First-principles data

* methylated a-SiO2 slab modeling SiOCH, bearing 2.8 Si-CH3 groups and 1.4 OH groups per nm², bis(ethylcyclopentadienyl)ruthenium adsorbed on a full inhibitor layer of HCOOH (bound by HCOOH + OH* → CHO2* + H2O; 1.4 per nm²), less one molecule per cell,, 1.45 nm² cell: rev-vdW-DF2//r2SCAN+rVV10 (remark: not checked against measurements; one patch of a glass that a learned potential made; the slab may have a lower form) molecular E_ads, negative for exothermic adsorption -0.59 eV
* pristine (100) surface of TiN, TiCl4 adsorbed on a full inhibitor layer of aniline (bound by aniline → C6H6N* + ½ H2; 4.5 per nm²), 1.78 nm² cell: rev-vdW-DF2//r2SCAN+rVV10 (remark: not checked against measurements; its electronic state is in doubt; the adsorbed precursor has a lower state, perhaps behind a barrier) molecular E_ads, negative for exothermic adsorption -0.37 eV